## Zr5Al3P in P63/mcm
r²SCAN results
worst-axis resistivity scaling figure of merit ρ0 × λ: 34.6 ×10⁻¹⁶ Ω m²

## Ir3Zn in C2/m
r²SCAN results
worst-axis resistivity scaling figure of merit ρ0 × λ: 18.4 ×10⁻¹⁶ Ω m²

## Eu2AuGe3 in Fmmm
r²SCAN results
worst-axis resistivity scaling figure of merit ρ0 × λ: 71.5 ×10⁻¹⁶ Ω m²
charge-current spin polarization Pj: 21 %

## tetragonal SnGaRh2Sr in P4/nmm
r²SCAN results
worst-axis resistivity scaling figure of merit ρ0 × λ: 27.5 ×10⁻¹⁶ Ω m²

## Pd3ZnB in Cmmm
r²SCAN results
worst-axis resistivity scaling figure of merit ρ0 × λ: 19.8 ×10⁻¹⁶ Ω m²

## rhombohedral RhAgO3 in R-3
r²SCAN results
worst-axis resistivity scaling figure of merit ρ0 × λ: 58.2 ×10⁻¹⁶ Ω m²

## monoclinic Ga3Pd2Hf2 in C2/m
r²SCAN results
worst-axis resistivity scaling figure of merit ρ0 × λ: 34.3 ×10⁻¹⁶ Ω m²

## hexagonal Al2Ga6Ag in P-6m2
r²SCAN results
worst-axis resistivity scaling figure of merit ρ0 × λ: 7.76 ×10⁻¹⁶ Ω m²

## tetragonal Pt3NiSc2Si4 in P-4m2
r²SCAN results
worst-axis resistivity scaling figure of merit ρ0 × λ: 20.6 ×10⁻¹⁶ Ω m²

## rhombohedral BiSn2In4 in R-3m
r²SCAN results
worst-axis resistivity scaling figure of merit ρ0 × λ: 12.8 ×10⁻¹⁶ Ω m²

## Hf2ZrPd2 in P4/mbm
r²SCAN results
worst-axis resistivity scaling figure of merit ρ0 × λ: 25.8 ×10⁻¹⁶ Ω m²

## orthorhombic Ni8La2Sb in Amm2
r²SCAN results
worst-axis resistivity scaling figure of merit ρ0 × λ: 59.9 ×10⁻¹⁶ Ω m²